DFT results

Compound  Space group  Theory  Result
Ba2Au6GaGe  Immm  r²SCAN  energy of formation -0.52 eV/atom
Cr1 O24 Sb3 V6  R3, No. 146  r2SCAN+U  magnetisation 0.066 T
Bi1 F6 Mg1  P3̄1c, No. 163  r²SCAN  mean electron mass 2.00 m_e
Ir2 Mg1 Si1  Cmcm, No. 63  r²SCAN  elastic constant (C11) 310 GPa; elastic constant (C12) 98.4 GPa; elastic constant (C13) 156 GPa; elastic constant (C22) 280 GPa; elastic constant (C23) 185 GPa; elastic constant (C33) 349 GPa